DFT results

Within AM05, Al at the In position (Al_In) in ZrIr2In (#139) (sublattice concentration 1/8) is found to have a density of electronic states g(E) within roughly 0.4 eV on either side of the Fermi level of 0.260 states/eV per atom.
LaYMn4Si4 (#123) was studied in r2SCAN, where its density of electronic states g(E) within roughly 0.4 eV on either side of the Fermi level equals 0.571 states/eV per atom, its spin polarization P close to the Fermi level equals -30.11 % and its max. atomic spin moment m_s equals 2.468 μ_B.
Within HISS, a Mg5Pt3(101) slab (#140) (4.7 Å thick) (remark: doubtful) is found to have a density of electronic states g(E) within roughly 0.2 eV on either side of the Fermi level of 0.323 states/eV per atom.
SiTe (#36) was studied in LDA (remark: doubtful: it relaxed to a cell whose proportions differ from the given one's by over 8%), where its volume equals 26.4 A^3/atom.
Within r2SCAN, a Zr2MoGe2(100) slab (#127) (6.8 Å thick) is found to have a surface energy of 2.37 J/m2.
A neutral O monovacancy (V_O) (site 4 of 6) in Ca4LuB3O10 (#8) (supercell of 36 atoms) was studied in DD-RSH-CAM, where its calculated maximum gap around the Fermi energy equals 5.228 eV and its calculated occupied-unoccupied gap equals 5.228 eV.
Ti2Ru3Al (#123) was studied in N12, where its volume equals 13.8 A^3/atom.
a MgPbSnSe3(11-20) slab (#156) (10.3 Å thick) was studied in r2SCAN, where its valence band maximum below the vacuum level equals 4.64 eV.
a MgBeZnTe3(11-20) slab (#156) (8.5 Å thick) was studied in r2SCAN+D3(BJ) (remark: doubtful: it includes the strain energy of another functional's geometry), where its surface energy equals 0.41 J/m2.
Within HSE06, Hg2Mg4SSe5 (#8) is found to have a volume of 26.7 A^3/atom.
Within HSE06, a neutral Cs monovacancy (V_Cs) in CsLuTe2 (#166) (vs. pure elements, 28 atoms/cell) (remark: doubtful: it includes the strain energy of another functional's geometry) is found to have a formation enthalpy of 2.53 eV.
Within r2SCAN, a neutral Cl interstitial (Cl_i) in TlCuBiCl6 (#5) (supercell of 27 atoms) is found to have a net spin magnetic moment per cell of 2 μ_B and a max. atomic spin moment m_s of 0.575 μ_B.
A neutral N monovacancy (V_N) in Ca2NCl (#194) (supercell of 32 atoms) was studied in DD-RSH-CAM, where its calculated maximum gap around the Fermi energy equals 2.176 eV and its calculated occupied-unoccupied gap equals 0.000 eV.
Within optB88-vdW, Ti6Al2N (#164) is found to have a density of electronic states g(E) within roughly 0.4 eV on either side of the Fermi level of 1.021 states/eV per atom.
A neutral Pd monovacancy (V_Pd) (site 2 of 2) in HfFePd6 (#194) (supercell of 32 atoms) was studied in r2SCAN, where its density of electronic states g(E) within roughly 0.4 eV on either side of the Fermi level equals 0.445 states/eV per atom, its spin polarization P close to the Fermi level equals -26.03 %, its net spin magnetic moment per cell equals 16.83 μ_B and its max. atomic spin moment m_s equals 3.678 μ_B.
A neutral Ir interstitial in IrAsTe (P21/c) (24-atom cell, from the pure elements) was studied in optB88-vdW (remark: doubtful: it includes the strain energy of another functional's geometry), where its formation enthalpy equals 3.99 eV.
Within vdW-DF3-opt2, MgNb2Rh3 (#123) (remark: doubtful: it includes the strain energy of another functional's geometry) is found to have a ΔE_f of -0.47 eV/atom.
A (110) slab of Zr4NS (~8 Å slab cut parallel to {100} of the tetragonal parent structure, with Se occupying the outermost S sites) was studied in PBEsol, where its mean nearest-neighbor separation equals 2.258 angstrom, its geometric thickness (center to center of the outermost atoms) equals 7.071 angstrom and its distance from a substituent to the closest unsubstituted atom of the slab equals 2.629 angstrom.
Si substituting for Al in Sc4Cu2GaAl (R-3m) (1 in 4) was studied in HSE06, where its substitutional energy equals -0.66 eV.
The (100) surface of TaNbSn (I4mm) (12.3 Å film) was studied in r2SCAN, where its work function φ equals 3.91 eV.
An atomically thin sheet of Sb2S3 (#11) (2-layer slab) was studied in rVV10, where its valence band maximum below the vacuum level equals 5.31 eV.
A neutral Sn-on-Ir antisite defect (Sn_Ir) (4-fold site) in BaIr2GaSn (#129) (vs. pure elements, 30 atoms/cell) was studied in HSE06 (remark: doubtful: it includes the strain energy of another functional's geometry), where its formation enthalpy equals 1.32 eV.
Cl at the O position (Cl_O) (2-fold site) in NaCdVO4 (#63) (sublattice concentration 1/16) was studied in PBEsol, where its net spin magnetic moment per cell equals 1 μ_B.
Within EAM (force field), a CoAgCu4(110) slab (#99) (5.5 Å thick) is found to have a surface energy of 1.43 J/m2.